Ca2 Mg1 N1 P1 [P4/mmm] | HSE06 | heat of formation: -0.99 eV per atom
rocksaline MgMoN2, +2.25% shear strain between [0001] and [11-20] | PBE0-1/3 | calculated band gap E_g: 2.34 eV
In3 N5 Sc2 [Imm2] | optB88-vdW | effective mass of electrons: 0.26 m₀
In2 Rb1 Se4 Tl1 [P-6m2], -2% biaxial strain in the (10-10) plane | r2SCAN | calculated E_g (direct): 1.409 eV